{"formula": "NpCs3Cl6", "sg": "C2/m, #12", "xc": "r²SCAN+U", "volume [Å³/atom]": 41}
{"formula": "Ti5WMn6", "sg": "Cmmm", "xc": "r²SCAN", "bulk modulus [GPa]": 157}
{"formula": "TlNpS2O8", "sg": "C2/m, #12", "xc": "r²SCAN", "magnetisation [T]": 0.24}
{"formula": "SrBOF3", "sg": "P21/c, #14", "xc": "r²SCAN", "field gradient Vzz (Sr) [×10²¹ V/m²]": 5.73, "field gradient's asymmetry (Sr)": 0.45, "quadrupole coupling size (Sr) [MHz]": 42.3, "highest NQR line (Sr) [MHz]": 6.93, "field gradient Vzz (B) [×10²¹ V/m²]": -1.10, "field gradient's asymmetry (B)": 0.79}